{"compound": "atomic O on the Al-terminated γ-TiAl(110) surface", "system": "indices of the four-atom cell, the most weakly bound atom of an adsorbed layer of 10.2 O atoms/nm² (7 per cell), with the others left on the surface, most stable site", "method": "rev-vdW-DF2", "vibrational frequency of O in the fixed host (lowest of three modes) [cm⁻¹]": 349, "vibrational frequency of O in the fixed host (middle of three modes) [cm⁻¹]": 350, "vibrational frequency of O in the fixed host (highest of three modes) [cm⁻¹]": 497}